Simulation summary

titanium nitride (TiN) (Fm-3m), S diffusing interstitially, kick-out configuration with S in place of N at the energy minimum, taken at the highest saddle for 3D migration, with 2 N and 2 Ti around S; r2SCAN; shortest S-N interatomic distance: 1.79 Å; shortest S-Ti interatomic distance: 2.10 Å; distance from S to the nearest ideal N lattice site: 1.50 Å; S jump distance: 1.55 Å
amorphous In-Ga oxide (In:Ga = 3:1), O atom (bonded to 3 In and 1 Ga; 2.95 Å from the defect) at interstitial H (charge -1; as a hydroxyl; nearest metals In at 2.6 Å, Ga at 2.6 Å, In at 2.8 Å, In at 2.8 Å and In at 3.1 Å); r2SCAN (remark: not checked against measurements; a learned potential made the glass; it may ionize in a larger cell; metals trap two of the electrons, and in HSE06 such forms are almost never as stable as charge +1; includes a lasting rearrangement of the glass; without the cell's charged background, about 0.2 eV higher per unit of positive charge; with the core hole its sign may differ); initial-state chemical shift of the O 1s binding energy from its mean in the defect-free film: 0.08 eV; O 1s binding energy shift in the initial-state approximation, relative to the same atom without the defect: 0.14 eV